Computed values

formula & space group & case & method & result \\
\hline
Ir3Si5 & P21/c & In on Si's site, site 4e at 0.45 0.22 0.31 & r2SCAN with HSE06 band edges & acceptor ionization energy (0/−) 0.01 eV; E_CBM - E(0/−) 1.49 eV \\
β-Ga2O3 & C2/m & C on O's site next to Ge on Ga's site & PBE0 & E(+/0) - E_VBM 3.45 eV; acceptor ionization energy (0/−) 3.81 eV \\